[RPBE+D4] H migration in bulk Mo (remark: the same calculation in r2SCAN missed its lab check): E_a (diffusion, incl. any defect formation) = 0.15 eV
[HSE06 ΔSCF on r2SCAN geometries] amorphous In-Ga-Zn oxide (In:Ga:Zn = 1:3:6), Zn atom (neighbours O at 1.89, 1.96, 1.97 and 2.10 Å; nearest metal Zn at 2.88 Å), defect-free, quenched sample 8 (remark: not checked against measurements; a learned potential made the glass): Zn 2p core-level binding energy shift relative to the Zn average in the defect-free film = -0.53 eV
[r2SCAN+rVV10] free-standing 6-cation-layer (01-11) slab of hexagonal P-3m1 La2O3, indexed on a 3.9 × 3.9 × 6.1 Å cell, 2×1 cell, with 3 HF taken up on each face per 55 Å² cell (remark: the same calculation in HSE06 missed its lab check; sensitive to the arrangement of H; the k-mesh can miss a band edge): ionisation energy I from bulk E_v (mean of top and bottom faces) = 5.75 eV
[r2SCAN] hafnium oxide (No. 29), Si(Hf)-Sr(Hf) pair, charge -2, C1 symmetry, local vibrational mode: the highest of 3: kinetic energy distribution (KED) fraction for the more strongly contributing of 2 O atoms located 1.66 Å from the defect Si = 0.37, proportion of the vibrational mode's kinetic energy carried by an O neighbour 1.66 Å away from the Si of the defect (lesser share of 2 such neighbours) = 0.32, fractional contribution of the defect's silicon atom to the kinetic energy of the mode = 0.22
[HSE06-D3(BJ)] OH-terminated α-cristobalite SiO2(101) with 4.9 single Si-OH groups per nm², band of the O-H stretch of hydrogen-bonded OH bonded to Si (one mode per cell) at the reacting site after the step O-HfBr3* + H2S → O-HfBr2(SH)* + HBr (earlier: HfBr4 binds at O-H and loses Br as HBr), 1.6 nm² cell (remark: the product may have lower forms): average length of the bonds undergoing the stretching vibration = 0.975 angstrom
[a mean-field microkinetic model on optB88-vdW//rev-vdW-DF2 (worse than guessing on published processes)] thermal ALD of W on W(110) from WO2Cl2, then AlH3(N(CH3)3), doses: 10 Pa for 2 s then 100 Pa for 10 s, with 5 s purges (remark: this model missed its lab check; saturation is unsure, as dense layers rebuild the surface; the cycles deposit an excess of the co-reactant's metal, with solid Al2O3 favoured; the co-reactant alone keeps depositing its own metal; not yet steady): net growth per cycle (GPC) of W at 200 °C = 0.00 atoms/nm², net growth per cycle (GPC) of W at 400 °C = 0.00 atoms/nm²
[B3LYP-D4/C-PCM] first transition state in the aqueous cleavage of the In-N bond of InF2(H2O)-NHIn(OH)2(H2O) (a cluster model of InN) by H2O2 (keeping its O-O bond), 3 further explicit waters, etchant at 1 mol/L, a path on which the metal first binds the new group; at this point: In-O forms: In–N(leaving group) distance = 2.163 angstrom, magnitude of the unstable-mode frequency = 78 cm^-1, In···O distance for the bond being formed = 3.199 angstrom, ∠(incoming group···central atom–leaving group) = 83 °
[rev-vdW-DF2 on r2SCAN+rVV10 geometries] La2Si2O7 with an amorphous structure, reaction Si-O + NH3 → Si-NH2 + H-O of one molecule with one Si-O bond, at one 1.71 Å bond picked as typical, with the attacked Si bonded to 4 O, and the leaving O to 2 Si and 1 La at angles of 88° and 127° to the bond (remark: not checked against measurements; a learned potential made the glass; other bonds change too; the search is unsure in glasses with a metal; includes a lasting rearrangement of the glass): pre-reactive complex energy relative to the separated reactants (free molecule and empty glass) = 0.64 eV
[r2SCAN] amorphous In-Ga-O with In:Ga = 1:2, O atom (bonded to 2 In and 2 Ga; 3.88 Å from the defect) at an O vacancy holding one H (charge +1; as H on metal; the missing O was bonded to 3 In and 1 Ga; nearest metals Ga at 1.9 Å, In at 2.1 Å, In at 2.3 Å, In at 2.7 Å and In at 3.6 Å) (remark: not checked against measurements; a learned potential made the glass; without the cell's charged background, about 0.2 eV higher per unit of positive charge; with the core hole its sign may differ): initial-state O 1s core-level binding energy shift relative to the O average in the defect-free film = 0.54 eV, O 1s binding energy shift in the initial-state approximation, relative to the same atom without the defect = 0.06 eV
[optB88-vdW//rev-vdW-DF2] the reaction SiCl3OC(CH3)(CHC(CH3)(O))* → SiCl2OC(CH3)(CHC(CH3)(O))* + Cl* on Co/Si-terminated CoSi2(110) (remark: not checked against measurements; a lower, chelated state may have been missed): surface reaction energy ΔE, each adsorbate in its own cell = -0.76 eV
[DD-PBE0 on HSE06 geometries] monoclinic zirconia, Cl(O)-Nb(Zr) pair, charge -1, spin 1/2, on the O site with 3 Zr at a mean 2.09 Å, about C1 symmetry, nucleus: Zr with 7 O at 2.06 to 2.30 Å, 3.4 Å from the atom with the most spin (remark: hardly checked against measurements for such a metal; the isotropic part is numerically unsure by about 3 MHz; the isotropic part lacks core polarization): isotropic component of the ⁹¹Zr hyperfine tensor = -5.65 MHz
[r2SCAN] WC (P-6m2), Rh on W's site (remark: not checked against measurements): defect formation energy of dissolved Rh, chemical potentials fixed by bulk Rh and bulk W = 2.18 eV
[HSE06 on r2SCAN geometries] germanium (No. 227), Ag substituting for Ge at the Lomer dislocation, Burgers vector 1/2⟨110⟩, line along ⟨110⟩, glide plane (001), core structure: 5/7 ring, one defect per 16.1 Å of line (remark: the same calculation in r2SCAN missed its lab check in Si; may be much too strong, as the cell's other dislocations add to the shear; an electronic state is unsure; the crystal between the cell's cores is strongly sheared): dislocation binding energy for a Fermi level 0.05 eV above the valence band maximum, positive if attractive = 1.02 eV, dislocation binding energy for a Fermi level 0.14 eV above the valence band maximum, positive if attractive = 1.16 eV
[r2SCAN + T-matrix] sapphire (alumina), Fe(Al), charge +1, 2 unpaired electrons (remark: not checked against measurements; the defect's scattering is probably a little low; a charged defect's resonance can depend on the cell's size; leaves out scattering by the defect's spin or reorientation; the change in the bonds probably reaches beyond the atoms calculated): lowest-lying phonon scattering resonance frequency, phase-shift derived, sharp or broad = 9.1 THz
[r2SCAN+rVV10] hydrogen-terminated AlN(000-1) surface, neutral In atom on Al's site, H on three top atoms in four, 1.00 nm² cell (remark: this method missed its lab check): segregation energy from the sixth atomic layer to the second atomic layer, negative if favourable = -0.19 eV, energy change on moving the atom from the sixth to the fourth layer = -0.14 eV
[PBEsol on rescaled r2SCAN geometries] Ni2Al3 (P-3m1), free-standing 1.11 nm thick (10-10) film, 10 atomic layers, both faces Al-terminated, 300 K, current along [0001] (remark: not checked against measurements): ballistic conductance per width G/W at -0.2 eV relative to the Fermi level = 4.90 G₀/nm, ballistic conductance per width G/W at -0.1 eV relative to the Fermi level = 4.33 G₀/nm, ballistic conductance per width G/W at +0.1 eV relative to the Fermi level = 5.40 G₀/nm, ballistic conductance per width G/W at +0.2 eV relative to the Fermi level = 5.89 G₀/nm
[RPBE//r2SCAN+rVV10] otherwise H-terminated GaN(0001), reaction SiH3* + H* → SiH4(g) (recombinative desorption) at two neighbouring top atoms (Ga-SiH3 and Ga-H), H on three top atoms in four, 1.05 nm² cell (remark: not checked against measurements; the surface rearranged as it relaxed): reaction energy ΔE_r to the isolated products = 1.81 eV, surface reaction energy excluding product desorption = 1.91 eV, energy of desorption of the gaseous product = -0.10 eV
[ωB97X-D3(BJ)] gas-phase formation of Nb(SiHCl2)Cl4 and HCl from NbCl5 and SiH2Cl2 by silylation (remark: an atom bridges the metal and another atom in the product): d(Nb–Si) of the new bond in the first product = 2.55 angstrom, Mayer's bond order for the new niobium-silicon bond in the first-listed product = 0.91, Hirshfeld charge of Nb in the first product = 0.60 e
[RPBE on r2SCAN geometries] trimolybdenum silicide (No. 223), Mn(i) (remark: not checked against measurements): Mn defect formation energy (reference: elemental bulk Mn) = 4.80 eV
[PBEsol on r2SCAN geometries] boron nitride (No. 216), B primary knock-on atom (PKA), bonded to 4 N, 184-atom cell at 0 K, kicked about 3° off [111], 3° from pointing at a bonded neighbour, on a line that passes 0.1 Å from the N atom 1.6 Å ahead, one trajectory after a recoil of 39.1 eV (remark: not checked against measurements): E_stored (relaxed defect configuration) = 13.96 eV
[HSE06 on r2SCAN geometries] amorphous Ga-Zn-O with Ga:Zn = 1:1, O atom (bonded to 1 Ga and 2 Zn; 3.95 Å from the defect) at an O vacancy (charge 0; the missing O was bonded to 3 Ga; nearest metals Ga at 1.6 Å, Ga at 1.7 Å, Ga at 2.4 Å, Zn at 3.0 Å and Zn at 3.4 Å) (remark: such values missed their lab check; a learned potential made the glass): C_Q(¹⁷O) = 4.97 MHz
[RPBE//r2SCAN+rVV10] (111)-oriented CaF2 surface, ligand transfer F* + HCl → Cl* + HF, which hands Cl to a top Ca atom (originally bonded to 7 F), 1.52 nm² cell (remark: r2SCAN+rVV10 missed its lab check on barriers; a higher saddle may lie on the way; a more strongly bound state lies off this path): E_a,overall (largest rise from any state to a later one, incl. desorption) = 0.16 eV
[harmonic transition-state theory on optB88-vdW//rev-vdW-DF2] surface reaction RuCl4* → RuCl3* + Cl* on the (110) face of CsCl-type RuSi with mixed Ru–Si termination and 7.2 preadsorbed CH3 per nm², 0.97 nm² cell (remark: the same calculation in rev-vdW-DF2 missed its lab check on clean surfaces' barriers; the saddle has no imaginary mode on a rigid slab; the surface itself rearranges; the layer rearranges into a higher form than its reference, and a lower one may exist; may be too fast, as any rise to the separated fragments isn't counted): log10(s_r) at 300 °C, with s_r the reactive sticking coefficient without blocking by the layer = -0.3
[r2SCAN] Ga7AlAs8 (No. 216), Zr(Ga), an ordered alloy, on the 24g site with 4 As neighbours at a mean 2.46 Å: number of unpaired electrons in the +1 charge state = 0.0, number of unpaired electrons in the 0 charge state = 1, μ_Zr in the PAW sphere at defect charge state q = 0 = 0.54 Bohr magnetons